* MgPd4Sn2 [R-3m]: r2SCAN meta-GGA imaginary part of the interband dielectric function at 0.5 eV 80, imaginary part of the interband dielectric function at 0.75 eV 22, imaginary part of the interband dielectric function at 1 eV 9.3, imaginary part of the interband dielectric function at 1.25 eV 4.8, imaginary part of the interband dielectric function at 1.5 eV 3.2, imaginary part of the interband dielectric function at 2 eV 4.1
* ikaite (CaCO3·6H2O): HSE06 hybrid DFT theoretical lowest direct bandgap 7.00 eV, theoretical band gap in the presence of spin-orbit coupling 7.00 eV
* Li2Np2S6V [C2/m]: r2SCAN meta-GGA electron effective mass along b 6.6 mₑ, electron effective mass in a direction tilted 2 degrees from the a axis 7.6 mₑ
* Pd3PtV2 [Pmm2]: r2SCAN meta-GGA ⟨V_Bader⟩(V) 10.1 Å^3, ⟨V_Bader⟩(Pd) 16.1 Å^3, ⟨V_Bader⟩(Pt) 18.1 Å^3
* TiGe [Cmcm]: r2SCAN meta-GGA Ti 3d PDOS at EF (states/eV/Ti atom) 0.77, Ge 4s PDOS at EF (states/eV/Ge atom) 0.007, Ge 4p PDOS at EF (states/eV/Ge atom) 0.085
* Cd2I6Mg [C2/m]: r2SCAN+rVV10 electron effective mass m* 0.61 mₑ
* AgAlH6Rb2 [I4/mmm]: r2SCAN meta-GGA minimum Al–H interatomic distance 1.73 Å, minimum Ag–H interatomic distance 1.76 Å, minimum Rb–H interatomic distance 2.90 Å
* Mo2CoRh [Pmmm]: r2SCAN meta-GGA imaginary part of the interband dielectric function at 0.5 eV 84, imaginary part of the interband dielectric function at 0.75 eV 87, imaginary part of the interband dielectric function at 1 eV 69, imaginary part of the interband dielectric function at 1.25 eV 53, imaginary part of the interband dielectric function at 1.5 eV 51, imaginary part of the interband dielectric function at 2 eV 39
* CuInTe3Zr [P21/m]: r2SCAN shifted to the HSE06 gap+SOC theoretical excess of the optical onset over the energy gap 0.24 eV, direct absorption edge (α = 10 μm⁻¹) 0.80 eV, direct-transition absorption coefficient α(589 nm) 41 per μm, ideal solar conversion efficiency of a 0.5 micron thick PV cell without phonon-assisted absorption 0.8 %
* BiCdClO2 [P21/m]: r2SCAN+rVV10 occupation n_6s per Bi atom 1.7, normalized first moment of the occupied Bi 6s projected density of states about the VBM -7.90 eV, occupation n_6p per Bi atom 1.5, normalized first moment of the occupied Bi 6p projected density of states about the VBM -2.91 eV, occupation n_4d per Cd atom 9.9, normalized first moment of the occupied Cd 4d projected density of states about the VBM -6.45 eV
* BaBiNO5 [Cm]: HSE06 hybrid DFT theoretical electronic band gap 3.36 eV
* MgPd6Te2 [P-62m]: r2SCAN meta-GGA absorption cross section per unit volume of a small sphere in water from 400 to 700 nm 17 μm²/μm³, absorption cross section per unit volume of a small sphere in water from 700 to 1350 nm 5.9 μm²/μm³
* AuCoZn5 [P4/mmm]: r2SCAN meta-GGA Co 3d PDOS at EF (states/eV/Co atom) 0.75, Au 5d PDOS at EF (states/eV/Au atom) 0.046, Zn 3d PDOS at EF (states/eV/Zn atom) 0.007
* As2CuSc6 [P-62m]: r2SCAN meta-GGA unscreened Drude ħω_p 2.25 eV, unscreened plasma energy (minimum over polarisation directions) 1.60 eV, energy of the lowest-lying plasmon 15.43 eV, solar absorptivity of the opaque material 53 %, visible transmittance T_vis at a film thickness of 10 nm 38 %, spectral width of the hyperbolic regime 0.00 eV
* SrNi5 [P6/mmm]: r2SCAN meta-GGA net magnetic moment μ 0.43 μ_B/atom
* Cr2RuRh [Cm]: r2SCAN meta-GGA ⟨V_Bader⟩(Cr) 10.7 Å^3, ⟨V_Bader⟩(Ru) 16.3 Å^3, ⟨V_Bader⟩(Rh) 16.3 Å^3